DFT results

* w-BN: r²SCAN calculated electronic band gap 5.72 eV [experimental value: BN (hexagonal, P63/mmc): band gap 6.4 eV (approximate)]
* NiAs-type SnCu, biaxial ε_∥ = -2.4%, (10-10) plane: LAK density of states N(E) averaged over approximately E_F ± 0.2 eV 0.298 states/eV per atom, average band velocity magnitude at E_F 11.91 10⁵ m/s
* CoGaGe (space group F-43m): PBEsol (remark: without LO-TO splitting) highest optical phonon frequency at Γ 228 cm^-1
* Ru2InSn (space group P4/mmm): PET-OMAD-S (machine-learned potential) average volume per atom 16.2 Å³ per atom